DFT results

1. Br2NbSe2 (#2), Zr_Nb defect: r2SCAN+rVV10, against HSE06's band edges depth ΔE of the deepest defect level from the closer of Ec and Ev 0.50 eV, donor transition level below the conduction band minimum 1.66 eV, acceptor level above the VBM 1.35 eV, defect capture barrier Eb (classical) 1.15 eV, peak position of the acceptor luminescence band 1.09 eV
2. chalcopyrite AIS, Ti_Ag defect: r2SCAN, against HSE06's band edges depth ΔE of the deepest defect level from the closer of Ec and Ev 0.68 eV, defect luminescence band maximum 0.50 eV, defect capture barrier Eb (classical) 0.22 eV
3. cadmium pyrotantalate (Cd2Ta2O7) (#227), Fe_i defect: r2SCAN, against HSE06's band edges depth ΔE of the deepest defect level from the closer of Ec and Ev 1.37 eV
4. ilmenite-type CuO3V (#148), Y_V defect: r2SCAN, against HSE06's band edges depth ΔE of the deepest defect level from the closer of Ec and Ev 0.27 eV
5. As2CuIn3Se2 (#115), Fe_i defect: r2SCAN+rVV10, against HSE06's band edges depth ΔE of the deepest defect level from the closer of Ec and Ev 0.18 eV
6. In2O6W (#19), Mg_i defect: r2SCAN, against HSE06's band edges depth ΔE of the deepest defect level from the closer of Ec and Ev 0.81 eV
7. perovskite GaO3Y, Al_i defect: r2SCAN, against HSE06's band edges depth ΔE of the deepest defect level from the closer of Ec and Ev 1.59 eV
8. red lead (Pb3O4), Ga_i defect: r2SCAN, against HSE06's band edges depth ΔE of the deepest defect level from the closer of Ec and Ev 0.99 eV
9. O8SnTi3 (#71), Cu_Sn defect: r2SCAN, against HSE06's band edges depth ΔE of the deepest defect level from the closer of Ec and Ev 1.47 eV
10. SeSi2 (#63), H_i defect: r2SCAN+rVV10, against HSE06's band edges depth ΔE of the deepest defect level from the closer of Ec and Ev 0.23 eV, donor transition level below the conduction band minimum 0.27 eV, acceptor level above the VBM 0.23 eV, H⁺ interstitial formation energy at the valence band edge 1.41 eV
11. Cu3PSe2S2 (Pmn21), As on Se's site: r2SCAN, against HSE06's band edges depth ΔE of the deepest defect level from the closer of Ec and Ev 0.64 eV, acceptor level above the VBM 0.94 eV, defect capture barrier Eb (classical) 1.87 eV, peak position of the acceptor luminescence band 0.84 eV
12. zinc metagermanate (ZnGeO3) (#62), Mg_Ge defect: r2SCAN, against HSE06's band edges depth ΔE of the deepest defect level from the closer of Ec and Ev 1.03 eV
13. As5Ba2Rb (#36), H_i defect: r2SCAN+rVV10, against HSE06's band edges depth ΔE of the deepest defect level from the closer of Ec and Ev 0.29 eV, donor transition level below the conduction band minimum 0.58 eV, acceptor level above the VBM 0.29 eV, H⁺ interstitial formation energy at the valence band edge 1.07 eV
14. BiIn3S4 (#9), Au_i defect: r2SCAN+rVV10, against HSE06's band edges depth ΔE of the deepest defect level from the closer of Ec and Ev 0.19 eV
15. CdHg2MgS4 (#121), Fe_i defect: r2SCAN+rVV10, against HSE06's band edges depth ΔE of the deepest defect level from the closer of Ec and Ev 0.82 eV
16. Bi4GeSe7 (P-3m1), interstitial Co: r2SCAN+rVV10, against HSE06's band edges depth ΔE of the deepest defect level from the closer of Ec and Ev 0.33 eV
17. InSiTe3 (P-31m), interstitial H: r2SCAN+rVV10, against HSE06's band edges depth ΔE of the deepest defect level from the closer of Ec and Ev 0.18 eV, donor transition level below the conduction band minimum 0.18 eV, acceptor level above the VBM 0.77 eV, H⁺ interstitial formation energy at the valence band edge 0.92 eV
18. Lu2Hf2O7 (C2/m), interstitial Mg: r2SCAN, against HSE06's band edges depth ΔE of the deepest defect level from the closer of Ec and Ev 1.00 eV
19. K2PtC2 (P-3m1), interstitial H: r2SCAN+rVV10, against HSE06's band edges depth ΔE of the deepest defect level from the closer of Ec and Ev 0.43 eV, donor transition level below the conduction band minimum 1.22 eV, acceptor level above the VBM 1.56 eV, H⁺ interstitial formation energy at the valence band edge 0.92 eV
20. Ag2GeHgS2Te2 (#5), H_i defect: a hydrogen-like model (on r2SCAN+rVV10's band mass) (remark: a hydrogen-like estimate) depth ΔE of the deepest defect level from the closer of Ec and Ev 0.01 eV, donor transition level below the conduction band minimum 0.01 eV
21. Ti3W2O12 (Pbcn), interstitial Zn: r2SCAN, against HSE06's band edges depth ΔE of the deepest defect level from the closer of Ec and Ev 0.55 eV
22. ordered Cd0.5Zn0.5Te (#122), As_Te defect: a hydrogen-like model (on r2SCAN+rVV10's band mass) (remark: a hydrogen-like estimate) depth ΔE of the deepest defect level from the closer of Ec and Ev 0.05 eV, As acceptor binding energy measured from the VBM 0.05 eV
23. ClINbS2 (#2), Zr_Nb defect: r2SCAN+rVV10, against HSE06's band edges depth ΔE of the deepest defect level from the closer of Ec and Ev 0.78 eV, donor transition level below the conduction band minimum 2.02 eV, acceptor level above the VBM 1.53 eV, defect capture barrier Eb (classical) 1.37 eV, peak position of the acceptor luminescence band 1.25 eV
24. Cu2GaInSe2Te2 (#5), H_i defect: r2SCAN+rVV10, against HSE06's band edges depth ΔE of the deepest defect level from the closer of Ec and Ev 0.37 eV, donor transition level below the conduction band minimum 0.37 eV, acceptor level above the VBM 0.61 eV, H⁺ interstitial formation energy at the valence band edge 1.23 eV
25. As2Ba5O2 (#46), N_O defect: r2SCAN+rVV10, against HSE06's band edges depth ΔE of the deepest defect level from the closer of Ec and Ev 0.56 eV, acceptor level above the VBM 0.56 eV, peak position of the acceptor luminescence band 0.73 eV
26. 1T-zirconium(IV) sulfide, Al_Zr defect: r2SCAN+rVV10, against HSE06's band edges depth ΔE of the deepest defect level from the closer of Ec and Ev 0.23 eV, donor transition level below the conduction band minimum 1.45 eV, Al acceptor binding energy measured from the VBM 0.23 eV
27. ReTe2 (P-1), interstitial H: r2SCAN+rVV10, against HSE06's band edges depth ΔE of the deepest defect level from the closer of Ec and Ev 0.20 eV, donor transition level below the conduction band minimum 0.20 eV, acceptor level above the VBM 0.67 eV, H⁺ interstitial formation energy at the valence band edge 1.21 eV
28. AgBaErSe3 (#63), H_i defect: r2SCAN+rVV10, against HSE06's band edges (remark: 4f levels left out) depth ΔE of the deepest defect level from the closer of Ec and Ev 0.89 eV, donor transition level below the conduction band minimum 0.89 eV, acceptor level above the VBM 1.14 eV
29. tricarbon disulfide (C3S2) (#64), B_C defect: r2SCAN+rVV10, against HSE06's band edges depth ΔE of the deepest defect level from the closer of Ec and Ev 1.13 eV, donor transition level below the conduction band minimum 2.10 eV, depth of the impurity acceptor level above the top of the valence band 1.31 eV
30. Bi10Ca2O17 (#1), Cu_i defect: r2SCAN+rVV10, against HSE06's band edges depth ΔE of the deepest defect level from the closer of Ec and Ev 1.47 eV, donor transition level below the conduction band minimum 0.75 eV, acceptor level above the VBM 2.72 eV
31. HgSe3Zn2 (#9), Li_Zn defect: a hydrogen-like model (on r2SCAN+rVV10's band mass) (remark: a hydrogen-like estimate) depth ΔE of the deepest defect level from the closer of Ec and Ev 0.04 eV, depth of the impurity acceptor level above the top of the valence band 0.04 eV
32. Cd4BeTe5 (I-4), Na on Cd's site: r2SCAN+rVV10, against HSE06's band edges depth ΔE of the deepest defect level from the closer of Ec and Ev 0.17 eV, depth of the impurity acceptor level above the top of the valence band 0.17 eV